When Mg at the coincidence interface of Cu(111) with N-terminated wurtzite AlN(000-1) (substituting for Cu 0.6 Å from the interface plane, one solute atom per 0.72 nm², matched at 13:9 surface cells, rotated by 13.9°, AlN strained by -2.2% and -2.2%) is calculated with DFT (r2SCAN) (remark: not checked against measurements; an idealized interface, with no sites tried inside the AlN; the cell's two interfaces act on each other across the thin layer), the solute binding energy relative to a substitutional site in bulk Cu, negative if bound is -1.54 eV.

When Bi at the Σ13 (431)[-111] STGB in fcc Cu (solute on the Cu site 1.3 Å away from the interface plane, boundary area of 0.98 nm² per solute atom) is calculated with DFT (r2SCAN) (remark: this method missed its lab check), the solute binding energy relative to a substitutional site in bulk Cu, negative if bound is -0.96 eV.

We ran DFT (r2SCAN) on Au at the coincidence interface of Cu(111) with N-terminated WC-type TaN(0001) (substituting on the most compressed Cu site, one solute atom per 0.66 nm², matched at 4:3 surface cells, rotated by 30°, TaN strained by -0.6% and -0.6%) (remark: not checked against measurements; an idealized interface, with no sites tried inside the TaN) and found that its solute binding energy relative to a substitutional site in bulk Cu, negative if bound is 0.66 eV.

When W segregant at the Ti-terminated Cu(111)/TiN(111) coincidence interface (most open Cu site substituted (one solute per 0.66 nm²), 4:3 commensurate cells, misorientation 30°, TiN strains -2.4% and -2.4%) is calculated with DFT (r2SCAN) (remark: not checked against measurements; an idealized interface, with no sites tried inside the TiN), the solute binding energy relative to a substitutional site in bulk Cu, negative if bound is -0.94 eV.